DFT results

When Hf2Ti3C4 (space group C2/m) is calculated with the Boltzmann equation for a metal (on r2SCAN's electron-phonon coupling, with PBEsol's spin-orbit correction), the electron mean free path λ at 300 K (r2SCAN, with any SOC correction) is 11.6 nm, the electron-phonon resistivity ρ$_{e}$-ph at T = 300 K is 18.61 uOhm cm, the r2SCAN square-wire resistivity ρ (w = 8 nm, T = 300 K, any SOC correction included) is 31.6 uOhm cm, the Drude momentum relaxation time of electrons at 300 K in r2SCAN, with any spin-orbit coupling correction included is 21.5 fs, the r2SCAN electrical resistivity anisotropy ratio (max/min, including any SOC correction) is 2.45 and the minimum over directions of the phonon-limited resistivity ρ at 300 K (r2SCAN, with SOC correction if any) is 14.01 uOhm cm.
We ran r2SCAN on a (1 1 2)-oriented surface of actinium beryllium oxide (Ac$_{2}$Be$_{2}$O$_{5}$) (space group C2/c, No. 15) and found that its surface energy is 0.97 J/m².
When Zn$_{2}$GeSiAs$_{4}$ (space group I-4, No. 82) is calculated with r2SCAN, the electronic contribution to the dielectric constant is 12.11, the lowest zone-center optical phonon frequency is 78 1/cm, the highest zone-centre vibrational frequency including the LO shift is 391 1/cm and the Pekar factor 1/ε$_{∞}$ − 1/ε_0 is 0.00975.
When Nb3Mo2Ru (space group Cmmm) is calculated with r2SCAN, the minimum over directions of the phonon-limited resistivity ρ at 300 K (r2SCAN, with SOC correction if any) is 12.57 uOhm cm.